Computed values

formula & system & method & normal component of the MoCl kinetic energy after 177.6 fs [eV] & normal component of the MoCl kinetic energy after 226.72 fs [eV] \\
\hline
(100)-oriented molybdenum with 2.5 × 10¹⁴ chlorine atoms/cm² added to its bare surface & recoil ejection of MoCl from the surface, outward-normal kick to the whole MoCl group incl. shared ligands, 9 Mo-Mo and 1 Cl-Mo bonds to the surface, Mo 2.12 Å below the highest atom, 0.79 nm² cell, 0 K, single trajectory at 8.093 eV recoil & r2SCAN molecular dynamics & 0.81 & 0.51 \\